DFT results

Calculations on the recoil ejection of SiH2 from the surface of Si(111), with one H on each top Si atom, then modified (added H: 10.4 per nm²) (SiH2 recoiling as a unit along the outward normal, bound to the surface by 2 Si–Si bonds, its Si initially 1.48 Å below the uppermost atom, 1.15 nm² supercell at 0 K) with r²SCAN yield a mean length of its Si-Si bonds to the surface (before the kick) of 2.34 Å, a mean Si-H bond length within the group (before the kick) of 1.49 Å and a summed Bader atomic charges of the moiety before the momentum kick of 0.12 e.